Calculated properties

MoGeSi (P4/nmm) by r²SCAN → elastic constant (C11) 331 GPa, elastic constant (C12) 115 GPa, elastic constant (C13) 90.4 GPa, elastic constant (C33) 418 GPa, elastic constant (C44) 143 GPa, elastic constant (C66) 166 GPa
Sr2AgBi2 (C2/m) by r2SCAN+rVV10 → elastic constant (C44) 18.6 GPa, elastic constant (C55) 17.8 GPa, elastic constant (C66) 14.4 GPa, elastic constant (C15) 3.4 GPa, elastic constant (C25) 0.8 GPa, elastic constant (C35) 2.6 GPa
Li2MnHfS4 (P2/m) by r²SCAN → mean spins with what they induce (Mn) 5 μB
Ni6Zn5Ge (Immm) by r²SCAN → unscreened plasma energy of free electrons 5.47 eV, least unscreened plasma energy over polarisations 4.43 eV, lowest plasmon 15.66 eV, plasmonic quality −ε1/ε2 at 633 nm 0.57, sunlight absorbed by an opaque piece 38 %, daylight through a 10 nm film 38 %
RhTeS (P2_13) by r²SCAN → bulk modulus 111 GPa
Cs2OsI2Cl4 (I4/mmm) by r2SCAN+rVV10 → sizes of spin moments (with spin-orbit coupling, Os) 1.08 μB
Sr2MgZn4Sn3 (P-4m2) by r²SCAN → interband ε2 (0.5 eV) 19, interband ε2 (0.75 eV) 16, interband ε2 (1 eV) 20, interband ε2 (1.25 eV) 20, interband ε2 (1.5 eV) 21, interband ε2 (2 eV) 26
Ba2GeSi2 (C2/m) by r²SCAN → reflectance (450 nm) 41 %, reflectance (550 nm) 38 %, reflectance (633 nm) 43 %, reflectance (650 nm) 43 %
Pt2O3F2 (P-1) by r²SCAN → magnetisation 0.014 T, spin polarisation at Fermi level -24 %
Ba2Pd5Au5 (Pmmm) by r²SCAN → colour CIELAB (L*) 78, colour CIELAB (a*) 1, colour CIELAB (b*) 0.00, colour CIELAB (C*) 1
LiBiMgF6 (P-31c) by r²SCAN → theoretical least direct gap 5.79 eV, theoretical band gap with spin-orbit coupling 4.60 eV
Ba4Bi3O10 (I4/mmm) by r²SCAN → colour CIELAB (L*) 32, colour CIELAB (a*) -8, colour CIELAB (b*) -19, colour CIELAB (C*) 21